Simulation summary

We ran transition-state theory on HSE06-D3(BJ)//r2SCAN+rVV10 on the reaction [C2H2N3]* + Mo(CO)6 → [C2H2N3]Mo(CO)5* + CO at a full inhibitor layer of 1,2,4-triazole (bound by triazole + OH* → C2H2N3* + H2O; 3.4 per nm²) on a-SiO2 with a surface OH coverage of 4.1 per nm² (in-plane cell area 1.45 nm², pressure of the gas 10 Pa) (remark: not checked against measurements; an unconfirmed saddle; one patch of a glass that a learned potential made; the slab has a lower form; with estimated vibrations) and found that its log10 of the net rate per site in s⁻¹, ignoring competing reactions (150 °C) is -10.3, its log10 of the net rate per site in s⁻¹, ignoring competing reactions (250 °C) is -8.3 and its log10 of the net rate per site in s⁻¹, ignoring competing reactions (350 °C) is -6.9.